First-principles data

[DFT-LDA] As₄Ga₃In₂Sb (Cm, monoclinic): mean atomic volume = 25.4 Å^3/atom
[GGA-PBEsol] AgIrSc₂ (Fm3̄m, cubic): electron-phonon resistivity at 300 K = 12.5 μΩ-cm